Compound & Case & Theory & Remark & Result \\
\hline
SiO2(101) (α-cristobalite, 4.9 NH2/nm²) & band of the antisymmetric Si-C stretch of CH3 bonded to Si (mixed with the rock of CH3 bonded to Si; motion of the slab's own bonds; the lower in wavenumber of 2 such; one mode per cell) at the reacting site after the step N-H* + SiMe3(NMe2) → N-SiMe3* + HNMe2, slab model with a cell area of 1.6 nm² & r²SCAN+rVV10 & one of several forms of this termination; the product may have lower forms & d_avg of the bonds involved in the stretching mode 1.870 angstrom; axial component of the bond's Cartesian interatomic force constant 14.6 eV/Å² \\
hydrogen-terminated silicon (111) with one hydrogen atom on every surface atom & band of the symmetric Mo-O stretch of O bonded to Mo (one mode per cell) at the reacting site after the step Si-H* + MoO2Cl2 → Si-MoO2Cl* + HCl, slab model with a cell area of 1.2 nm² & rev-vdW-DF2 & the product may have lower forms & d_avg of the bonds involved in the stretching mode 1.700 angstrom \\